DFT-LDA gives the polar Pca2₁ phase of HfO₂ with 6.25 cat.% Ti ((111) film, -2% biaxial strain, Hf₃₀Ti₂O₆₄ SQS cell, single domain, axis 1 = long axis, axis 3 ∥ P (fluorite reference)) (remark: not checked against measurements) a clamped-film piezoelectric coefficient d33,f along the film normal of -1.68 pm/V.
DFT (r2SCAN) gives Al-doped polar orthorhombic Hf₀.₅Zr₀.₅O₂ (Pca2₁) with Al on 6.25% of cation sites and charge-compensating vacancies on 1.56% of O sites ((111) film, 0% biaxial strain, Hf₁₅Zr₁₅Al₂O₆₃ SQS cell, single domain, axis 1 = long axis, axis 3 ∥ P (fluorite reference)) (remark: not checked against measurements) a clamped-film piezoelectric coefficient d33,f along the film normal of -3.42 pm/V.
DFT (PBEsol) gives Si-doped wurtzite AlN with Si on 6.25% of cation sites and charge-compensating vacancies on 2.08% of cation sites ((0001) film, biaxial strain ε = +1%, one Al₄₄Si₃N₄₈ quasirandom cell, no domain walls) (remark: the same calculation in r2SCAN+rVV10 missed its lab check) a clamped-film piezoelectric coefficient d33,f along the film normal of 5.71 pm/V.
DFT (PBEsol) predicts that wurtzite GaN co-doped with Ca (8.33% of cation sites) and Si (8.33% of cation sites) ((0001) film, biaxial strain ε = +2%, one Ga₄₀Ca₄Si₄N₄₈ quasirandom cell, no domain walls) (remark: the same calculation in r2SCAN+rVV10 missed its lab check) has a clamped-film piezoelectric coefficient d33,f along the film normal of 3.83 pm/V.
r²SCAN+rVV10 gives La-doped polar orthorhombic Hf₀.₅Zr₀.₅O₂ (Pca2₁) with La on 6.25% of cation sites and charge-compensating vacancies on 1.56% of O sites ((001) film, +2% biaxial strain, Hf₁₅Zr₁₅La₂O₆₃ SQS cell, single domain, axis 1 = long axis, axis 3 ∥ P (fluorite reference)) (remark: not checked against measurements) a clamped-film piezoelectric coefficient d33,f along the film normal of -6.57 pm/V.
DFT (PBEsol) predicts that Y-doped polar orthorhombic Hf₀.₅Zr₀.₅O₂ (Pca2₁) with Y on 12.5% of cation sites and charge-compensating vacancies on 3.12% of O sites ((001) film, -2% biaxial strain, Hf₁₄Zr₁₄Y₄O₆₂ SQS cell, single domain, axis 1 = long axis, axis 3 ∥ P (fluorite reference)) (remark: not checked against measurements) has a clamped-film piezoelectric coefficient d33,f along the film normal of -0.30 pm/V.
r²SCAN+rVV10 gives polar orthorhombic (Pca21) Hf0.5Zr0.5O2 with Ca on 3.12% of the cation sites and compensating vacancies on 1.56% of the O sites ((111) film at +3% biaxial strain, one quasi-random Zr16Hf15CaO63 cell, single domain, axis 1 the long one and 3 along the polarization as counted from fluorite) (remark: not checked against measurements) a clamped-film piezoelectric coefficient d33,f along the film normal of 2.46 pm/V.
DFT-LDA gives polar orthorhombic Hf₀.₅Zr₀.₅O₂ (space group Pca2_1) with 12.5% of the cations replaced by Gd and 12.5% by Nb (zero stress, single Hf₁₂Zr₁₂Gd₄Nb₄O₆₄ SQS, single domain, axis 1 ∥ long axis, axis 3 ∥ P (fluorite reference)) (remark: not checked against measurements) an effective piezoelectric coefficient d33,f of a clamped film along c of -5.69 pm/V.
DFT (r2SCAN) predicts that Sc-substituted wurtzite GaN (41.7% cation-site substitution) ((0001) film, biaxial strain ε = +1%, one Ga₂₈Sc₂₀N₄₈ quasirandom cell, no domain walls) (remark: the same calculation in r2SCAN+rVV10 missed its lab check) has a clamped-film piezoelectric coefficient d33,f along the film normal of 12.70 pm/V.
r²SCAN+rVV10 predicts that polar orthorhombic ZrO₂ (space group Pca2_1) with 6.25% of the cations replaced by Y and 6.25% by Nb ((001) film, 0% biaxial strain, Zr₂₈Y₂Nb₂O₆₄ SQS cell, single domain, axis 1 = long axis, axis 3 ∥ P (fluorite reference)) (remark: not checked against measurements) has a clamped-film piezoelectric coefficient d33,f along the film normal of -4.81 pm/V.
DFT (r2SCAN) gives In-substituted wurtzite AlN (16.7% cation-site substitution) ((0001) film, biaxial strain ε = 0%, one Al₄₀In₈N₄₈ quasirandom cell, no domain walls) (remark: the same calculation in r2SCAN+rVV10 missed its lab check) a clamped-film piezoelectric coefficient d33,f along the film normal of 3.68 pm/V.
DFT (PBEsol) gives wurtzite GaN with La on 8.33% of the cation sites ((0001) film at +1% biaxial strain, one quasi-random Ga44La4N48 cell, single domain) (remark: the same calculation in r2SCAN+rVV10 missed its lab check) a clamped-film piezoelectric coefficient d33,f along the film normal of 3.47 pm/V.
DFT (PBEsol) gives wurtzite GaN with Lu on 33.3% of the cation sites ((0001) film at -3% biaxial strain, one quasi-random Ga32Lu16N48 cell, single domain) (remark: the same calculation in r2SCAN+rVV10 missed its lab check) a clamped-film piezoelectric coefficient d33,f along the film normal of 3.06 pm/V.
DFT (PBEsol) gives wurtzite AlN with Gd on 16.7% of the cation sites ((0001) film at +1% biaxial strain, one quasi-random Al40Gd8N48 cell, single domain) (remark: the same calculation in r2SCAN+rVV10 missed its lab check) a clamped-film piezoelectric coefficient d33,f along the film normal of 7.41 pm/V.
DFT (r2SCAN) gives Al-doped polar orthorhombic HfO₂ (Pca2₁) with Al on 6.25% of cation sites and charge-compensating vacancies on 1.56% of O sites ((111) film, 0% biaxial strain, Hf₃₀Al₂O₆₃ SQS cell, single domain, axis 1 = long axis, axis 3 ∥ P (fluorite reference)) (remark: not checked against measurements) a clamped-film piezoelectric coefficient d33,f along the film normal of -3.06 pm/V.
DFT (PBEsol) gives the polar Pca2₁ phase of ZrO₂ with 18.8 cat.% Ti (zero stress, single Zr₂₆Ti₆O₆₄ SQS, single domain, axis 1 ∥ long axis, axis 3 ∥ P (fluorite reference)) (remark: not checked against measurements; functionals disagree widely) an effective piezoelectric coefficient d33,f of a clamped film along c of -9.25 pm/V.
DFT (r2SCAN) predicts that wurtzite GaN with Y on 16.7% of the cation sites ((0001) film at +1% biaxial strain, one quasi-random Ga40Y8N48 cell, single domain) (remark: the same calculation in r2SCAN+rVV10 missed its lab check) has a clamped-film piezoelectric coefficient d33,f along the film normal of 5.61 pm/V.
DFT (r2SCAN) gives wurtzite Al0.75Sc0.25N with La on 16.7% of the cation sites ((0001) film at +3% biaxial strain, one quasi-random Al28Sc12La8N48 cell, single domain) (remark: the same calculation in r2SCAN+rVV10 missed its lab check) a clamped-film piezoelectric coefficient d33,f along the film normal of 13.97 pm/V.
DFT (PBEsol) gives Y-substituted wurtzite GaN (8.33% cation-site substitution) ((0001) film, biaxial strain ε = +2%, one Ga₄₄Y₄N₄₈ quasirandom cell, no domain walls) (remark: the same calculation in r2SCAN+rVV10 missed its lab check) a clamped-film piezoelectric coefficient d33,f along the film normal of 4.97 pm/V.
r²SCAN+rVV10 predicts that the polar Pca2₁ phase of Hf₀.₅Zr₀.₅O₂ with 6.25 cat.% Ce ((111) film, -3% biaxial strain, Hf₁₅Zr₁₅Ce₂O₆₄ SQS cell, single domain, axis 1 = long axis, axis 3 ∥ P (fluorite reference)) (remark: not checked against measurements) has a clamped-film piezoelectric coefficient d33,f along the film normal of -5.02 pm/V.
DFT-LDA predicts that polar orthorhombic (Pca21) ZrO2 with Be on 3.12% of the cation sites and compensating vacancies on 1.56% of the O sites (stress-free, one quasi-random Zr31BeO63 cell, single domain, axis 1 the long one and 3 along the polarization as counted from fluorite) (remark: not checked against measurements) has an effective piezoelectric coefficient d33,f of a clamped film along c of -9.89 pm/V.
DFT-LDA gives polar orthorhombic (Pca21) ZrO2 with Ge on 6.25% of the cation sites ((001) film at -3% biaxial strain, one quasi-random Zr30Ge2O64 cell, single domain, axis 1 the long one and 3 along the polarization as counted from fluorite) (remark: not checked against measurements) a clamped-film piezoelectric coefficient d33,f along the film normal of -2.75 pm/V.
DFT-LDA predicts that Mg-substituted wurtzite ZnO (66.7% cation-site substitution) ((0001) film, biaxial strain ε = +2%, one Mg₃₂Zn₁₆O₄₈ quasirandom cell, no domain walls) (remark: the same calculation in r2SCAN+rVV10 missed its lab check) has a clamped-film piezoelectric coefficient d33,f along the film normal of 25.41 pm/V.
DFT (PBEsol) gives polar orthorhombic ZrO₂ (space group Pca2_1) with 12.5% of the cations replaced by Al and 12.5% by Ta (zero stress, single Zr₂₄Al₄Ta₄O₆₄ SQS, single domain, axis 1 ∥ long axis, axis 3 ∥ P (fluorite reference)) (remark: not checked against measurements) an effective piezoelectric coefficient d33,f of a clamped film along c of -5.74 pm/V.